Calculated properties

compound & space group & method & result \\
\hline
cubic HfNiPtIn & F$\bar{4}$3m & DFT (r2SCAN) & unscreened plasma energy of free electrons 4.78 eV; lowest plasmon 13.96 eV; sunlight absorbed by an opaque piece 45 %; daylight through a 10 nm film 37 %; mean interband ε2 from 800 to 2500 nm 31 \\
Sc2NiPt2 & Immm & DFT (r2SCAN) & unscreened plasma energy of free electrons 3.82 eV; least unscreened plasma energy over polarisations 3.04 eV; lowest plasmon 11.10 eV; plasmonic quality −ε1/ε2 at 633 nm 0.05; sunlight absorbed by an opaque piece 43 %; daylight through a 10 nm film 24 % \\
orthorhombic CsTl$_{5}$Bi$_{2}$ & Immm & r2SCAN+rVV10 & unscreened plasma energy of free electrons 2.95 eV; least unscreened plasma energy over polarisations 2.88 eV; lowest plasmon 9.51 eV; sunlight absorbed by an opaque piece 46 %; daylight through a 10 nm film 21 %; width of hyperbolic range 0.00 eV \\
orthorhombic Sc$_{2}$Ru$_{3}$Si$_{5}$ & Ibam & DFT (r2SCAN) & unscreened plasma energy of free electrons 1.60 eV; least unscreened plasma energy over polarisations 0.92 eV; lowest plasmon 20.08 eV; sunlight absorbed by an opaque piece 53 %; daylight through a 10 nm film 25 %; width of hyperbolic range 0.00 eV \\
tetragonal Pt$_{12}$CuIn$_{3}$ & P4/mmm & DFT (r2SCAN) & unscreened plasma energy of free electrons 4.15 eV; least unscreened plasma energy over polarisations 3.47 eV; lowest plasmon 23.00 eV; plasmonic quality −ε1/ε2 at 633 nm 0.26; sunlight absorbed by an opaque piece 34 %; daylight through a 10 nm film 17 % \\
tetragonal La$_{2}$MgNi$_{3}$Sn$_{4}$ & P$\bar{4}$m2 & DFT (r2SCAN) & unscreened plasma energy of free electrons 4.07 eV; least unscreened plasma energy over polarisations 3.12 eV; lowest plasmon 13.49 eV; sunlight absorbed by an opaque piece 48 %; daylight through a 10 nm film 30 %; width of hyperbolic range 0.00 eV \\
NbV2Mo & P4/mmm & DFT (r2SCAN) & unscreened plasma energy of free electrons 6.05 eV; least unscreened plasma energy over polarisations 5.04 eV; lowest plasmon 11.02 eV; sunlight absorbed by an opaque piece 33 %; daylight through a 10 nm film 14 %; width of hyperbolic range 0.00 eV \\
monoclinic Ag$_{2}$AuF$_{8}$ & C2/m & DFT (r2SCAN) & unscreened plasma energy of free electrons 2.09 eV; least unscreened plasma energy over polarisations 0.91 eV; lowest plasmon 3.05 eV; width of clear window above plasmon 2.12 eV; plasmonic quality −ε1/ε2 at 633 nm 0.29; sunlight absorbed by an opaque piece 56 % \\